DFT (PBEsol) run on La3Au3Al5Ga (Cm, no. 8) finished: mean atomic volume = 21.9 A^3/atom
DFT (PBEsol) run on CsRbTeF6 (P3), neutral Li interstitial, 27-atom cell finished: calculated maximum bandgap in the neighbourhood of the Fermi energy = 2.611 eV, calculated gap between the highest occupied and lowest unoccupied levels = 0.568 eV
rVV10 run on Zr2Sn3S7Se3 (Cm) (remark: without LO-TO splitting) finished: highest Γ-point phonon frequency = 308 cm^-1
DFT (PBEsol) run on (1 0 1)-oriented Nb8Au surface (I4/mmm, no. 139), 6.4 Å thin film finished: vacuum work function = 3.79 eV
MEAM (force field) run on Co6Pd (I4/mmm, no. 139) finished: C44 = 117.6 GPa, Poisson's ratio (Voigt–Reuss–Hill average) = 0.298, polycrystalline longitudinal sound velocity = 6.061 km/s, polycrystalline transverse sound velocity = 3.252 km/s, θD^el = 477.0 K
DFT (PBEsol) run on ScGa3Al3N7 (R3m), C substituting for N (site 4 of 7), 14.3% C finished: calculated gap between the highest occupied and lowest unoccupied levels = 0.000 eV
HSE03 run on NbSnTeS2Se (Cm, no. 8) finished: near-Fermi-level density of states (DOS, window half-width ≈ 0.4 eV) = 0.322 states/eV per atom
r2SCAN meta-GGA run on Hf3InN2 (P63/mmc, no. 194), substitutional silicon impurity at the indium site, 1 in every 6 substituted finished: a = 3.192 Å, c-axis lattice parameter = 20.06 Å, mean distance between the dopant and its 12 nearest neighbours = 3.067 Å, volumetric strain based on volume per atom = -1.498 %